Formula  Space group  System  Functional  Remark  Result
(11-20)-oriented trigonal ordered Mg0.5Zn0.5S0.5Se0.5 surface  #156  10.1 Å thick film  PBE0@PBE  -  calculated smallest direct gap 4.147 eV
rhombohedral Al2O3  #148  aluminum-site indium (In(Al)) (site 1 of 3), substitution level 1/16  revTPSS  doubtful: it includes the strain energy of another functional's geometry  substitution energy 5.09 eV
tetragonal Au4Ti  #87  -  DFT-LDA  doubtful  electronic density of states near the Fermi level (within about 0.2 eV) 0.482 states/eV per atom
triclinic Zn4ScNaAs4  #2  neutral vacancy on the zinc sublattice (V(Zn)) (7-fold site), 30-atom cell, chemical potentials of the pure elements  DFT-LDA  doubtful: it includes the strain energy of another functional's geometry  formation energy E_f 1.41 eV